At the r2SCAN+U level, Ag2ZnNiF6 (space group P-1, triclinic) shows an incompressibility of 100 GPa.
According to r²SCAN, antiperovskite Ca3BiN (space group Pm-3m) has an incompressibility of 59 GPa.
At the r2SCAN+U level, GaCrWO6 (space group P42nm, tetragonal) shows an incompressibility of 230 GPa.
According to r²SCAN, LiCl·H2O (space group Cmcm) has an incompressibility of 30 GPa.
At the r²SCAN level, CrB-type YGe shows an incompressibility of 85 GPa.
According to r²SCAN, SmMgPd (space group P-62m, hexagonal) has an incompressibility of 72 GPa.
According to r²SCAN, HfTaFeCo (space group F-43m, cubic) has an incompressibility of 181 GPa.
According to r2SCAN+rVV10, niobium(V) oxybromide (space group P-421m, tetragonal) has an incompressibility of 18 GPa.